Within r2SCAN+rVV10, antipolar o-ZrO2 (Pbca) with 6.25% Sr cation substitution compensated by 3.12% vacancies on the O sublattice (on a (111) polar-phase template at 0% epitaxial strain, in its own energetically favored orientation, one Zr30Sr2O62 quasirandom configuration) is found to have a volume/cation of 34.46 Å3 and a half the trace of the in-plane stress tensor (tensile positive) of 1.6 GPa.
interstitial S in the subsurface of Co/Si-terminated CoSi2(110) (1.2 S/nm², most stable site at depth ≤ 2.15 Å) was studied in RPBE on rescaled rev-vdW-DF2 geometries (remark: the same calculation in rev-vdW-DF2 missed its lab check on pure metals; metastable, as a structure with a displaced host atom lies over 1 eV lower), where its S absorption energy relative to H2S(g) − H2(g) (negative if exothermic) equals 3.42 eV and its energy difference ΔE with respect to S at the surface adsorption site equals 4.28 eV.
Within HSE06, the Al–vacancy complex (AlSi–VN) in beta-trisilicon tetranitride (N site surrounded by 3 Si atoms averaging 1.73 Å away, m_tot(q = +1) = 1 μB, m_tot(q = 0) = 0 μB) (remark: one charge is never the lowest (negative U); from an extrapolated curve; such barriers missed their lab check, and real ones can be far lower) is found to have a ΔE_b for electron capture, q = +1 (classical, from potential energy curves along the configuration coordinate) of 2.20 eV and a Marcus activation energy for hole capture by the defect in charge state 0 of 0.16 eV.
A gain peak (mostly the symmetric C-H stretch of CH3 bonded to Si) in the infrared difference spectrum (after less before, reacting groups only, field normal to the surface, 20 cm-1 line width) of the step O-H* + SiMe3(NMe2) → O-SiMe3* + HNMe2 on amorphous InGaZnO4 with 6.9 OH per nm² (1.2 nm² cell) was studied in r2SCAN+rVV10 (remark: not checked against measurements; one small patch, and a learned potential made the glass; the product may have lower forms), where its gain in integrated IR intensity per cell, taken as that of one line of matching height equals 4.2 km/mol.
A Ga dopant on a Sn site (GaSn) in rutile stannic oxide (1×10²⁰ cm⁻³ of defects in the +1 charge state, neglecting phonon-carrier scattering) was studied in r2SCAN + T-matrix and Boltzmann transport (remark: this method missed its lab check on dopants that give free carriers; the defect's scattering is probably a little low), where its mean phonon scattering rate at 1.5 THz due solely to defect-induced IFC changes equals 2.5 ns⁻¹, its mean phonon scattering rate at 2 THz due solely to defect-induced IFC changes equals 11 ns⁻¹, its mean phonon scattering rate at 3 THz due solely to defect-induced IFC changes equals 89 ns⁻¹, its mean phonon scattering rate at 4 THz due solely to defect-induced IFC changes equals 78 ns⁻¹, its mean phonon scattering rate at 6 THz due solely to defect-induced IFC changes equals 100 ns⁻¹ and its mean phonon scattering rate at 8 THz due solely to defect-induced IFC changes equals 100 ns⁻¹.
The reaction O-BMe2* + O3 → O-BMe(OOOMe)* (oxidant's insertion; following O-H* + BMe3 → O-BMe2* + CH4; the grafted B is bonded to one O of the surface) on SiO2(101) surface (α-cristobalite) bearing 4.9 OH/nm² as single silanols (periodic surface cell, 1.63 nm²) was studied in transition-state theory on RPBE//r2SCAN+rVV10 (remark: not checked against measurements; a barrierless path may exist; a lower path may exist; one determinant describes ozone poorly; other bonds change too), where its log₁₀ of the rate of crossing the barrier from the gas, per free site, in s⁻¹, at p = 1 Torr and T = 100 °C equals -3.4, its log₁₀ of the rate of crossing the barrier from the gas, per free site, in s⁻¹, at p = 1 Torr and T = 200 °C equals -2.3, its log₁₀ of the rate of crossing the barrier from the gas, per free site, in s⁻¹, at p = 1 Torr and T = 300 °C equals -1.6 and its log₁₀ of the rate of crossing the barrier from the gas, per free site, in s⁻¹, at p = 1 Torr and T = 400 °C equals -1.0.
Within RPBE//rev-vdW-DF2, the reaction Mo(CH3NCH2)* → Mo* + CH3NCH2* on Mo/Si-terminated tetragonal MoSi2(110) (remark: the saddle has no imaginary mode on a rigid slab) is found to have an intrinsic activation energy of the surface step, from the adsorbed reactant of 0.82 eV.
The C–Ga complex (CO–GaHf) in ordered Hf0.5Zr0.5O2 (space group Pc) (polar orthorhombic phase, Hf and Zr in alternate (001) planes, charge 0, spin 1/2, on the O site with 2 Hf and 1 Zr at a mean 2.11 Å, about C1 symmetry, nucleus: O with 2 Zr at 2.03 to 2.16 Å and 1 Hf at 2.07 Å, 2.7 Å from the atom with the most spin) was studied in PBEsol on HSE06 geometries (remark: this charge is never the stable one), where its isotropic ¹⁷O hyperfine constant A_iso equals -10.9 MHz, its ¹⁷O anisotropic HFCC A_aniso (A∥ = A_iso + 2A_aniso) equals -5.37 MHz, its quadrupolar coupling constant χ of oxygen-17 equals 1.23 MHz and its net spin within the atom's Voronoi cell equals 0.037 electrons.
(111) twin-boundary diffusion of interstitial O in MnP-type NiSi was studied in RPBE (remark: not checked against measurements; some host atoms leave their sites in the lowest form), where its lowest-direction migration energy relative to bulk equals 1.34 eV and its migration barrier in the easiest direction minus the bulk's, plus the segregation energy equals -0.42 eV.
Within HSE06, Si on Al's site next to Ti on Al's site in wurtzite AlN (space group P63mc) (charge +1, spin 1/2, about C1 symmetry, nucleus: Al with 4 N at 1.88 to 1.89 Å, 3.14 Å from the atom with the most spin) (remark: the isotropic part lacks core polarization) is found to have a smallest-magnitude principal value of the ²⁷Al hyperfine tensor of 8.52 MHz, an aluminum-27 A-tensor principal value ranked second by magnitude of 8.91 MHz and a largest-magnitude principal value of the ²⁷Al hyperfine tensor of 11.3 MHz.
Within PBEsol ΔSCF on r2SCAN+rVV10 geometries, a C atom (in C5H11O2; bonded to 3 H and C; one of 3 alike) of reacted tBuCOOH (turned into C5H11O2 (with H from the slab, on Si)) on hydrogen-passivated Si0.5Ge0.5(100)-2×1 surface (one H on each dimer atom) (at a coverage of 0.82/nm²) (remark: not checked against measurements; one random arrangement of the alloy; other products may be lower) is found to have a core-level C 1s binding-energy shift (relative to C bonded to 3 H and C in gaseous tBuCOOH, a mean over 3 such atoms) of -0.92 eV.
Within r2SCAN+rVV10, the reaction H(surface) + 1/2 I2(g) → I(surface) + 1/2 H2(g) on I-exchanged Si(110):H (one H per top Si atom) with 9.6 H per nm² converted to I (1.25 nm^2 surface supercell) (remark: this method missed its lab check on metals; a rebuilt layer, which a real surface needn't reach) is found to have an average reaction energy from zero to this coverage of -0.56 eV.